First-principles data

When Na2YMoO4(PO4) (Ibca) is calculated with r2SCAN, the electron mass (along a) is 2.6 m_e, the electron mass (along c) is 4.2 m_e and the electron mass (along b) is 46 m_e. We ran r2SCAN on Li6BrCl5 (C2/m) and found that its electron mass (along a) is 0.46 m_e, its electron mass (along b) is 0.46 m_e and its electron mass (normal to the ab plane) is 0.48 m_e. When Ba2GaO3F (P4/nmm) is calculated with r2SCAN, the electron mass (in the ab plane) is 0.31 m_e and the electron mass (along c) is 4.4 m_e. When AuTiF6 (P-1) is calculated with r2SCAN+U+rVV10, the electron mass (at 19° from [101]) is 7.3 m_e and the electron mass (at 14° from [10−1]) is 11 m_e. We ran r2SCAN on Ba2Sc2O5 (Pbam) and found that its electron mass (along c) is 0.74 m_e, its electron mass (along a) is 1.3 m_e and its electron mass (along b) is 1.9 m_e. We ran r2SCAN+U on PbBi2Fe2TiO9 (Cmm2) and found that its electron mass (along a) is 0.73 m_e, its electron mass (along c) is 0.93 m_e and its electron mass (along b) is 1.1 m_e. When NaPb2LaS4 (I4/mmm) is calculated with r2SCAN+rVV10, the electron mass (in the ab plane) is 0.15 m_e and the electron mass (along c) is 0.89 m_e. When Cu6OF11 (P1) is calculated with r2SCAN, the electron mass (at 6° from a) is 4.5 m_e, the electron mass (at 20° from [1−1−1]) is 8.6 m_e and the electron mass (at 15° from the normal to the ac plane) is 22 m_e. When C12H17PS (P1) is calculated with r2SCAN+rVV10, the electron mass (at 4° from c) is 6.6 m_e, the electron mass (at 2° from the normal to the bc plane) is 14 m_e and the electron mass (at 6° from the normal to the ac plane) is 43 m_e. We ran r2SCAN+U+rVV10 on K2VBr4F2 (I4/mmm) and found that its electron mass (in the ab plane) is 19 m_e and its electron mass (along c) is 16 m_e. When Sr2PtNpO6 (C2/m) is calculated with r2SCAN, the electron mass (along b) is 1.2 m_e and the electron mass (along c) is 1.3 m_e. We ran r2SCAN on Ba3Er2O5Cl2 (I4/mmm) and found that its electron mass (in the ab plane) is 0.51 m_e and its electron mass (along c) is 0.90 m_e. When NaSn2MoF8 (P-1) is calculated with r2SCAN+U, the electron mass (at 28° from [11−1]) is 0.47 m_e, the electron mass (at 18° from [1−10]) is 0.95 m_e and the electron mass (at 12° from c) is 1.8 m_e. We ran r2SCAN+U on Cr5O12 (Pbcn) and found that its electron mass (along c) is 4.5 m_e and its electron mass (along b) is 14 m_e. We ran r2SCAN on KCaBeF5 (C2/c) and found that its electron mass (at 3° from the normal to the ab plane) is 0.61 m_e, its electron mass (at 3° from a) is 0.62 m_e and its electron mass (along b) is 0.67 m_e. When tetragonal K2SnCl6 (P4/mnc) is calculated with r2SCAN+rVV10, the electron mass (in the ab plane) is 0.65 m_e and the electron mass (along c) is 0.58 m_e.